Computed values

compound & space group & system & functional & result \\
\hline
In5Al2P7 & Cm & Ga substituting for Al (site 1 of 2), 1 in 6 & DFT-PBEsol & unit cell dimension a 7.052 Å; b-axis lattice constant 4.071 Å; length of lattice vector c 23.42 Å; avg. dopant–NN distance (4 neighbors) 2.425 Å; volume change per atom -0.011 % \\
P & - & Sn substituting for P in a sheet, 1 in 32 & DFT-r2SCAN & unit cell dimension a 3.281 Å; thickness excluding van der Waals radii 1.867 Å; avg. dopant–NN distance (3 neighbors) 2.695 Å; per-atom area change ΔA/A$_{0}$ 0.800 % \\
MoB & C2/c, monoclinic & W atom occupying a Mo lattice site, 1 out of 14 & DFT-r2SCAN & unit cell dimension a 3.153 Å; b-axis lattice constant 8.495 Å; length of lattice vector c 3.086 Å; avg. dopant–NN distance (7 neighbors) 2.354 Å; volume change per atom 0.031 % \\
MgF$_{2}$ & Imma, orthorhombic & - & DFT-PBE & unit cell dimension a 3.905 Å; b-axis lattice constant 6.390 Å; length of lattice vector c 8.957 Å \\